Q: What does r²SCAN give for Ti3TaIn2 (P4/mmm)?
A: The DOS within ~0.2 eV of E_F is 0.627 states/eV per atom, the direction-averaged Drude plasma frequency is 3.029 eV, the ab-plane unscreened plasma frequency is 3.636 eV, the unscreened plasma frequency along c is 1.043 eV, the orientation-averaged ρλ product is 22.14 10⁻¹⁶ Ω m² and the basal-plane resistivity scaling figure of merit (ρ_0λ) is 15.45 10⁻¹⁶ Ω m².

Task: estimate the rVV10 result for TaMoSe2Te2 (P3m1) (-0.8% biaxial strain in the (0001) plane).
Answer: DOS within ~0.2 eV of E_F 0.524 states/eV per atom, energy difference ΔE with respect to the unstrained lattice 1.639 meV atom⁻¹ and ⟨σ_∥⟩ (tension positive) -1.293 GPa

Q: What does HSE give for LaSc₂Si₃ (P4/mmm)?
A: The DOS within ~0.2 eV of E_F is 0.566 states/eV per atom.

Task: estimate the HSE result for TiTaMnNi (F-43m) (-0.5% biaxial strain in the (001) plane).
Answer: DOS within ~0.2 eV of E_F 0.844 states/eV per atom, mean Fermi velocity ⟨v_F⟩ 3.411 10⁵ m/s, energy difference ΔE with respect to the unstrained lattice 0.301 meV atom⁻¹ and ⟨σ_∥⟩ (tension positive) -0.796 GPa

Task: estimate the HSE result for Al2P (P-3m1).
Answer: DOS within ~0.2 eV of E_F 0.334 states/eV per atom

Task: estimate the GGA-PBEsol result for Ta₃In (P4/mmm) (+2.4% uniaxial strain along [001], other dimensions held).
Answer: DOS within ~0.2 eV of E_F 0.544 states/eV per atom, mean Fermi velocity ⟨v_F⟩ 3.773 10⁵ m/s, direction-averaged Drude plasma frequency 3.798 eV, ab-plane unscreened plasma frequency 4.276 eV, unscreened plasma frequency along c 2.592 eV and orientation-averaged ρλ product 16.96 10⁻¹⁶ Ω m²

Task: estimate the r²SCAN result for MgCoGe (P4/nmm) (+1.5% biaxial strain in the (001) plane).
Answer: DOS within ~0.2 eV of E_F 0.581 states/eV per atom, energy difference ΔE with respect to the unstrained lattice 4.169 meV atom⁻¹ and ⟨σ_∥⟩ (tension positive) 2.684 GPa

Q: What does r²SCAN give for ordered Ti₀.₅Hf₀.₅Zn₂ (F-43m)?
A: The DOS within ~0.2 eV of E_F is 0.385 states/eV per atom and the spin polarization around the Fermi energy is 8.79 %.

Q: What does r²SCAN give for CuTeF₆ (Fm-3m)?
A: The DOS within ~0.2 eV of E_F is 0.194 states/eV per atom.

Q: What does r²SCAN give for AlPdGa (P-6m2)?
A: The DOS within ~0.2 eV of E_F is 0.322 states/eV per atom, the mean Fermi velocity ⟨v_F⟩ is 7.206 10⁵ m/s, the direction-averaged Drude plasma frequency is 5.896 eV, the ab-plane unscreened plasma frequency is 5.885 eV, the unscreened plasma frequency along c is 5.919 eV and the orientation-averaged ρλ product is 12.03 10⁻¹⁶ Ω m².

Q: What does HSE give for ZrMo₃N₂ (Amm2)?
A: The DOS within ~0.2 eV of E_F is 0.341 states/eV per atom.

Task: estimate the HSE03 result for BaRuRhP₂ (I-4m2).
Answer: DOS within ~0.2 eV of E_F 0.292 states/eV per atom

Task: estimate the r2SCAN+D3(BJ)-ATM result for epsilon-Au₃In.
Answer: DOS within ~0.2 eV of E_F 0.289 states/eV per atom

Q: What does r²SCAN give for Ti₄NiPd (P4/mmm)?
A: The DOS within ~0.2 eV of E_F is 0.662 states/eV per atom.

Q: What does LAK give for titanium monoarsenide (P6₃/mmc) (at 2.5 GPa)?
A: The DOS within ~0.2 eV of E_F is 0.447 states/eV per atom.

Task: estimate the SG4 result for PdPtNi₂GeSi (P4mm) (-2.4% uniaxial strain along [110]).
Answer: DOS within ~0.2 eV of E_F 0.188 states/eV per atom, energy difference ΔE with respect to the unstrained lattice 6.385 meV atom⁻¹ and σ_uniaxial (tensile > 0) -6.746 GPa

Q: What does vdW-DF-cx give for VPt3 (Pm-3m)?
A: The DOS within ~0.2 eV of E_F is 1.087 states/eV per atom, the mean Fermi velocity ⟨v_F⟩ is 2.468 10⁵ m/s, the spin polarization around the Fermi energy is 74.17 % and the largest atomic spin magnetic moment is 1.393 μB.
In experiments on VPt3 (phase not stated), the ordered moment is 1 μB (for V, 1.7 K, atomically ordered).

Task: estimate the r²SCAN result for Ta₃Mo₅ (Amm2).
Answer: DOS within ~0.2 eV of E_F 0.525 states/eV per atom

Q: What does vdW-DF3-opt1 give for IrPd₂Al₄ (Cmmm)?
A: The DOS within ~0.2 eV of E_F is 0.291 states/eV per atom.

Task: estimate the SCAN result for Ba₂TiTaO₆ (P4/mmm).
Answer: DOS within ~0.2 eV of E_F 0.230 states/eV per atom

Q: What does GGA-PBEsol give for Ga₅N₄Sb (Cm) (remark: doubtful)?
A: The DOS within ~0.2 eV of E_F is 0.136 states/eV per atom.

Q: What does DFT-LDA give for VIrCo (P63/mmc) (-1.5% biaxial strain in the (0001) plane)?
A: The DOS within ~0.2 eV of E_F is 0.724 states/eV per atom, the energy difference ΔE with respect to the unstrained lattice is 12.86 meV atom⁻¹ and the ⟨σ_∥⟩ (tension positive) is -11.19 GPa.

Task: estimate the PBEsol+SOC result for AuBe5-type ZrNi5 (F-43m).
Answer: DOS within ~0.2 eV of E_F 1.219 states/eV per atom, largest atomic spin magnetic moment 0.220 μB and maximum absolute m_orb over all atomic sites 0.041 μB

Task: estimate the r²SCAN result for Ti₅Ag (Cmmm).
Answer: DOS within ~0.2 eV of E_F 1.412 states/eV per atom, direction-averaged Drude plasma frequency 3.282 eV and orientation-averaged ρλ product 11.01 10⁻¹⁶ Ω m²